{"formula": "Sc7Te", "sg": "Cmcm", "case": "(010) surface, ending in 2 Sc over Sc", "xc": "r²SCAN", "work function [eV]": 3.3}
{"formula": "sapphire (aluminum(III) oxide)", "case": "point defect C(i)", "xc": "r2SCAN with HSE06 band edges", "remark": "further charges may be stable", "no. of unpaired electrons for defect charge +4": 0.00, "no. of unpaired electrons for defect charge +3": 1, "no. of unpaired electrons for defect charge +2": 0.00, "no. of unpaired electrons for defect charge 0": 0.00, "no. of unpaired electrons for defect charge -1": 1, "no. of unpaired electrons for defect charge -2": 0.00}
{"formula": "Tb3WO6(BO3)", "sg": "P63", "case": "N on O's site, site 6c at 0.13 0.62 0.22, in the growth that favours it most", "xc": "r2SCAN with HSE06 band edges", "formation energy for EF in the middle of the band gap [eV]": 2.25}
{"formula": "Bi2Te2O5(TeO3)2", "sg": "P21/c", "case": "Cl on O's site, site 4e at 0.06 0.65 0.34, in the growth that favours it most", "xc": "r2SCAN with HSE06 band edges", "remark": "further charges may be stable", "formation energy for EF in the middle of the band gap [eV]": 1.03}